Calculated properties

dissociation step *CH2C(O)CHC(C)O → *CH2C(O)CHCO + *C on the (0001) facet of Ru by harmonic transition-state theory on r2SCAN+rVV10//rev-vdW-DF2 (remark: the same calculation in rev-vdW-DF2 missed its lab check on barriers) => log10 of the forward rate coefficient in s⁻¹ at 200 °C 4.1, log10 of the forward rate coefficient in s⁻¹ at 300 °C 5.8, log10 of the forward rate coefficient in s⁻¹ at 400 °C 6.9, log10 of the reverse rate coefficient in s⁻¹ per surface site at 300 °C, for unit coverages of the reacting species 0.8
reaction Rh(EtCp)(CO)2* + H* → Rh(CO)2* + EtCpH* on Rh(111), EtCpH: 1-ethylcyclopentadiene by harmonic transition-state theory on r2SCAN+rVV10//rev-vdW-DF2 (remark: the same calculation in rev-vdW-DF2 missed its lab check on barriers; the path may rise further; only an estimate, as no saddle converged; the slab's lower magnetic state isn't used) => log10 of the site-normalized forward rate constant in s⁻¹ at unit coverages, 200 °C 1.1, log10 of the site-normalized forward rate constant in s⁻¹ at unit coverages, 300 °C 3.3, log10 of the site-normalized forward rate constant in s⁻¹ at unit coverages, 400 °C 4.7, log10 of the reverse rate coefficient in s⁻¹ per surface site at 300 °C, for unit coverages of the reacting species 2.4
dissociation of H from adsorbed AlH2(N(CH3)3), leaving AlH(N(CH3)3)* with H* also adsorbed, at Co(0001) by harmonic transition-state theory on r2SCAN+rVV10//rev-vdW-DF2 (remark: the same calculation in rev-vdW-DF2 missed its lab check on barriers) => log10 of the forward rate coefficient in s⁻¹ at 200 °C 13.0, log10 of the forward rate coefficient in s⁻¹ at 300 °C 13.1, log10 of the forward rate coefficient in s⁻¹ at 400 °C 13.1, log10 of the reverse rate coefficient in s⁻¹ per surface site at 300 °C, for unit coverages of the reacting species 12.0
reaction TiCpCl3* + H* → TiCpCl2* + HCl* on Si-terminated C49-TiSi2(021) (axes a < c < b) by harmonic transition-state theory on optB88-vdW//rev-vdW-DF2 (remark: the same calculation in rev-vdW-DF2 missed its lab check on barriers; only an estimate, as no saddle converged) => log10 of the site-normalized forward rate constant in s⁻¹ at unit coverages, 200 °C 2.9, log10 of the site-normalized forward rate constant in s⁻¹ at unit coverages, 300 °C 4.7, log10 of the site-normalized forward rate constant in s⁻¹ at unit coverages, 400 °C 6.0
the reaction AlH(CH3)2F* → AlH(CH3)2* + F* on Al/Rh-terminated RhAl(110) by harmonic transition-state theory on optB88-vdW//rev-vdW-DF2 (remark: the same calculation in rev-vdW-DF2 missed its lab check on barriers; a pose with a barely broken bond is lower) => log10 of the forward rate coefficient in s⁻¹ at 200 °C 4.7, log10 of the forward rate coefficient in s⁻¹ at 300 °C 6.2, log10 of the forward rate coefficient in s⁻¹ at 400 °C 7.2
the reaction SiIOCH(CH2N(CH3)2)(CH3)* → dmap* + SiI* on Ni-terminated δ-Ni2Si(100) (axes b < a < c), dmap: 1-dimethylamino-2-propoxide by harmonic transition-state theory on RPBE//rev-vdW-DF2 (remark: further bonds break past the saddle) => log10 of the forward rate coefficient in s⁻¹ at 200 °C -0.3, log10 of the forward rate coefficient in s⁻¹ at 300 °C 1.9, log10 of the forward rate coefficient in s⁻¹ at 400 °C 3.5
the reaction Mo(N(CH3)2)2* + H* → Mo(N(CH3)2)* + HN(CH3)2* on Si-terminated hexagonal MoSi2(10-11) by harmonic transition-state theory on optB88-vdW//rev-vdW-DF2 (remark: the same calculation in rev-vdW-DF2 missed its lab check on barriers; a lower path, on which other bonds change too, may exist) => log10 of the site-normalized forward rate constant in s⁻¹ at unit coverages, 200 °C -2.4, log10 of the site-normalized forward rate constant in s⁻¹ at unit coverages, 300 °C 0.5, log10 of the site-normalized forward rate constant in s⁻¹ at unit coverages, 400 °C 2.6, log10 of the reverse rate coefficient in s⁻¹ per surface site at 300 °C, for unit coverages of the reacting species 1.3
scission of a ring bond in cyclo[CCHCHCHCH]*, yielding CHCHCHCHC*, on Mo(321) by harmonic transition-state theory on r2SCAN+rVV10//rev-vdW-DF2 (remark: the same calculation in rev-vdW-DF2 missed its lab check on barriers; the barrier may be far too high, as the path may not begin at the reactant's lowest pose) => log10 of the forward rate coefficient in s⁻¹ at 200 °C 2.9, log10 of the forward rate coefficient in s⁻¹ at 300 °C 4.7, log10 of the forward rate coefficient in s⁻¹ at 400 °C 6.0, log10 k_r (s⁻¹) for the reverse reaction at 300 °C -1.5
the reaction Ni(EtCp)* → Ni(cyclo[C(CHCH3)CHCHCHCH])* + H* on Al/Ni-terminated NiAl(110) by harmonic transition-state theory on optB88-vdW//rev-vdW-DF2 (remark: the same calculation in rev-vdW-DF2 missed its lab check on barriers) => log10 of the forward rate coefficient in s⁻¹ at 200 °C 3.3, log10 of the forward rate coefficient in s⁻¹ at 300 °C 5.0, log10 of the forward rate coefficient in s⁻¹ at 400 °C 6.2, log10 of the reverse rate coefficient in s⁻¹ per surface site at 300 °C, for unit coverages of the reacting species 10.0
splitting of surface-bound NO into adsorbed nitrogen and oxygen atoms on Co/Si-terminated CoSi(100) by harmonic transition-state theory on optB88-vdW//rev-vdW-DF2 (remark: the same calculation in rev-vdW-DF2 missed its lab check on barriers) => log10 of the forward rate coefficient in s⁻¹ at 200 °C 3.1, log10 of the forward rate coefficient in s⁻¹ at 300 °C 4.6, log10 of the forward rate coefficient in s⁻¹ at 400 °C 5.7, log10 of the reverse rate coefficient in s⁻¹ per surface site at 300 °C, for unit coverages of the reacting species -7.8
IrF2* → IrF* + F* on Ir(211) by harmonic transition-state theory on r2SCAN+rVV10//rev-vdW-DF2 (remark: the same calculation in rev-vdW-DF2 missed its lab check on barriers; no saddle was found on the path) => log10 of the forward rate coefficient in s⁻¹ at 200 °C 11.4, log10 of the forward rate coefficient in s⁻¹ at 300 °C 11.8, log10 of the forward rate coefficient in s⁻¹ at 400 °C 12.1, log10 of the reverse rate coefficient in s⁻¹ per surface site at 300 °C, for unit coverages of the reacting species 4.8
AlH3Br* → AlH2Br* + H* on W(110) by harmonic transition-state theory on rev-vdW-DF2 (remark: this method missed its lab check on barriers) => log10 of the forward rate coefficient in s⁻¹ at 200 °C 12.9, log10 of the forward rate coefficient in s⁻¹ at 300 °C 12.9, log10 of the forward rate coefficient in s⁻¹ at 400 °C 12.9, log10 of the reverse rate coefficient in s⁻¹ per surface site at 300 °C, for unit coverages of the reacting species 10.6
reaction Rh(acac)2* + H* → Rh(acac)* + Hacac* on Si-terminated MnP-type RhSi(011) (axes b < a < c), Hacac: acetylacetone (enol), acac: acetylacetonate by harmonic transition-state theory on r2SCAN+rVV10//rev-vdW-DF2 (remark: the same calculation in rev-vdW-DF2 missed its lab check on barriers) => log10 of the site-normalized forward rate constant in s⁻¹ at unit coverages, 200 °C -2.6, log10 of the site-normalized forward rate constant in s⁻¹ at unit coverages, 300 °C 0.1, log10 of the site-normalized forward rate constant in s⁻¹ at unit coverages, 400 °C 2.1, log10 of the reverse rate coefficient in s⁻¹ per surface site at 300 °C, for unit coverages of the reacting species 0.6
the reaction CH3NH2* → CH3* + NH2* on Cu(111) by harmonic transition-state theory on r2SCAN+rVV10//rev-vdW-DF2 (remark: the same calculation in rev-vdW-DF2 missed its lab check on barriers) => log10 of the forward rate coefficient in s⁻¹ at 200 °C -9.9, log10 of the forward rate coefficient in s⁻¹ at 300 °C -5.8, log10 of the forward rate coefficient in s⁻¹ at 400 °C -2.9, log10 of the reverse rate coefficient in s⁻¹ per surface site at 300 °C, for unit coverages of the reacting species -3.3, log10 of the reaction probability per gas-surface collision at 300 °C -13.9
reaction CuI* → Cu* + I* on Al-terminated θ-CuAl2(001) precovered with 10.9 Al per nm², 1.46 nm² cell by harmonic transition-state theory on RPBE//rev-vdW-DF2 (remark: an adsorbed state may be short-lived; it may split as it lands; the saddle has no imaginary mode on a rigid slab) => log10 of the forward rate coefficient in s⁻¹ at 200 °C 9.3, log10 of the forward rate coefficient in s⁻¹ at 300 °C 9.8, log10 of the forward rate coefficient in s⁻¹ at 400 °C 10.2
reaction Ru(chd)(CO)2* → Ru(chd)(CO)* + CO* on Al-terminated RuAl(100), chd: 1,3-cyclohexadiene by harmonic transition-state theory on RPBE//rev-vdW-DF2 => log10 of the forward rate coefficient in s⁻¹ at 200 °C -3.6, log10 of the forward rate coefficient in s⁻¹ at 300 °C -0.8, log10 of the forward rate coefficient in s⁻¹ at 400 °C 1.2, log10 of the reverse rate coefficient in s⁻¹ per surface site at 300 °C, for unit coverages of the reacting species 1.8